Computed values

crystal; symmetry; case; theory; remark; result
otherwise H-covered 4H-SiC(000-1) with bilayer steps; -; "reaction NH2* → NH* + H* (decomposition of an adsorbed fragment; the group's H moves to a surface Si atom that is two bonds from its site) at two neighbouring atoms of a step's edge (Si-NH2 and bare Si), 2.62 nm² cell"; r2SCAN+rVV10; not checked against measurements; energy of reaction 0.94 eV
clean W(110) vs. amorphous SiO₂ with 4.1 OH/nm²; -; "initial uptake of tetraisopropoxohafnium after the inhibitor aniline (100 Pa; a layer with a one-molecule gap in each cell wherever it stays), precursor at 10 Pa"; transition-state theory on r2SCAN+rVV10 (no better than guessing on published processes); "this method missed its lab check on sticking probabilities; first steps on ideal surfaces, not a film's selectivity; one patch of a glass that a learned potential made; the slab has a lower form; this approach missed its lab check on selectivity; uptake on W(110) may be too high"; "log10 of the ratio of the uptake rate on W(110) to that on SiO₂ at 150 °C 0.0; log10 of the ratio of the uptake rate on W(110) to that on SiO₂ at 250 °C 0.0; log10 of the ratio of the uptake rate on W(110) to that on SiO₂ at 350 °C 0.0"
p-OSG (SiCOH) with 2 CH3 per 3 Si (cell composition Si₂₇C₁₈O₄₅H₅₄); -; one Ar atom; rev-vdW-DF2 on r2SCAN+rVV10 geometries; "not checked against measurements; the glass is a bond-switching model"; ΔE_sol (free gas → lowest-energy site, negative if exothermic, median over 5 cells) -0.19 eV
isolated Al adatom on Al(111) with in-surface Ta at a concentration of 1/4 ML; -; -; r2SCAN+rVV10; the added element's arrangement is assumed; "shortest adatom–Ta bond length at the global-minimum site 2.60 Å; adatom height at the lowest-energy site, relative to the outermost atom of the clean surface 2.06 Å; abs(μ_spin) on the adatom (Hirshfeld, lowest site) 0.38 Bohr magnetons"
germanium; -; substitutional Ir impurity (IrGe), net spin 1 μB at charge 0 and 0 μB at charge -1; HSE; "the spin is unsure; such barriers missed their lab check, and real ones can be far lower"; "Marcus barrier height for electron trapping at the defect with charge 0 0.02 eV; activation barrier for capture of a hole at charge -1, Marcus model 0.14 eV"
silicon; -; Al–vacancy defect pair (AlSi–VSi), net spin 0 μB at charge +1 and 1 μB at charge 0; HISS; such values missed their lab check; "vertical emission energy for radiative capture of an electron by the defect in charge state +1 0.99 eV; vertical photoionization energy for electron emission from charge state 0 1.16 eV; classical (Franck-Condon) emission energy for radiative hole capture at charge 0 0.26 eV; E_abs for hole photoemission to the valence band from q = +1 (vertical) 0.43 eV"
gas-phase reaction SMe → S + Me; -; -; CCSD(T)//PBE0-D3(BJ); not checked against measurements; bond dissociation enthalpy (BDE) at 298 K 294.3 kJ/mol
IrO₃/Ir(211) adsorption system; -; -; optB88-vdW//rev-vdW-DF2; the same calculation in rev-vdW-DF2 missed its lab check; "ΔE_ads (negative for stable adsorption) -4.38 eV; formation energy, ΔE_form, using solid Ir, H₂O gas and H₂ gas as references 1.92 eV"
interstitial H near the interface of orthorhombic Hf0.5Zr0.5O2(100) on amorphous SiO2; -; 4.1 Å into the orthorhombic Hf0.5Zr0.5O2 from interface 1, bonded to 1 O at charge +1, bonded to 1 Hf + 1 Zr at charge -1; HISS; "one site in one model; the H stays a proton, with its electrons on the stack's own atoms; the same calculation in HSE06 missed its lab check"; U_eff (q = 0) -2.73 eV
fragmentation of adsorbed Ta(CH₃O)₄ into Ta(CH₃O)₃ and CH₃O adspecies on Al-terminated Al₃Ta(110); -; -; r2SCAN+rVV10//rev-vdW-DF2; the same calculation in rev-vdW-DF2 missed its lab check; barrier height from the adsorbed reactant to the transition state 1.19 eV
surface reaction NH₃* + I* → NH₂* + HI* on the Si-terminated CoSi₂(111) surface; -; -; rev-vdW-DF2; this method missed its lab check; Ea relative to separately adsorbed reactants 1.51 eV
acetone adsorbed on a free monolayer of MoS2; -; coverage 0.72 per nm², intact; rev-vdW-DF2//r2SCAN+rVV10; not checked against measurements; binding energy to the surface (negative if bound) -0.33 eV
TiN(111) slab with NH groups filling all the positions that would continue the N sublattice; -; reaction N-H* + RuO4 → N-RuO3(OH)*, 0.93 nm² cell, gas at 10 Pa; transition-state theory on optB88-vdW//r2SCAN+rVV10; "r2SCAN+rVV10 missed its lab check on sticking probabilities; a structure isn't fully relaxed; includes a rearrangement of the surface"; "Arrhenius activation energy Ea with the adsorbed state as initial state, T = 250 °C 0.66 eV; common logarithm of the forward reaction rate coefficient (per second, from the adsorbed state) at 250 °C 5.9; log10(r_fwd / s⁻¹) per site at 250 °C, reverse reaction neglected 4.2"
alpha-quartz SiO2; P3221; interstitial F next to interstitial H, in its lowest form at each charge; DD-r2SCAN; "the pair may not be bound; not checked against measurements"; "P_min (q = -2, EF at VBM), lowest principal value of the elastic dipole tensor Pij (P > 0 for expansion) 1.1 eV; median eigenvalue of Pij for q = -2 and EF = Ev (positive = lattice expansion) 3.1 eV; largest principal value of the elastic dipole tensor in charge state -2 with the Fermi level at the VBM (positive for lattice expansion) 13.3 eV"
electron-impact ion-pair formation from gas-phase RuCl₂Br giving RuClBr⁺ and Cl⁻; -; -; CCSD(T)//ωB97X-D3(BJ); not checked against measurements; thermochemical reaction threshold ΔE(0 K) 8.47 eV
electron-attachment-induced cleavage of vapor-phase WHF₂ into neutral WHF and the atomic fluorine anion; -; -; PBE0-D3(BJ)//ωB97X-D3(BJ); "not checked against measurements; a ground state's spin is unsure"; thermochemical reaction threshold ΔE(0 K) 2.53 eV